Simulation summary

Task: estimate the HSE06 result for TaNbW2 [Pmmm].
Answer: average DOS within approximately ±0.2 eV of the Fermi level 0.614 states/eV per atom and ⟨vF⟩ 7.715 10⁵ m/s

Q: What does r2SCAN give for VMnIrRh [Pmmm] (+1.5% isotropic strain within the (001) plane) (remark: doubtful)?
A: The average DOS within approximately ±0.2 eV of the Fermi level is 0.961 states/eV per atom, the ⟨vF⟩ is 3.494 10⁵ m/s, the spin polarization P close to the Fermi level is -24.99 %, the maximum local spin moment is 3.466 μB, the element-resolved orbital moment for the most magnetic element is 0.026 μB and the energy relative to the unstrained structure is 5.955 meV per atom.

Q: What does optB88-vdW give for MnFe2Pt2Pd5 [P4mm] (on the lattice of MnFe2Pt2Ni5)?
A: The average DOS within approximately ±0.2 eV of the Fermi level is 0.982 states/eV per atom, the spin polarization P close to the Fermi level is 5.38 % and the maximum local spin moment is 2.595 μB.

Task: estimate the r2SCAN result for AgAl [P2_13].
Answer: average DOS within approximately ±0.2 eV of the Fermi level 0.203 states/eV per atom